First-principles data

* a-HfO2 (6.7 OH nm⁻²) bearing O-Ru(cymene)(chd·H)* from O-H* + Ru(cymene)(chd) → O-Ru(cymene)(chd·H)*, H2 adsorbed, 10 Pa gas pressure, 1.19 nm² cell: transition-state theory on rev-vdW-DF2//r²SCAN+rVV10 (remark: not checked against measurements; one patch of a glass that a learned potential made) log10 of the equilibrium fractional coverage by the intact molecule at 250 °C, ignoring reactions -8.1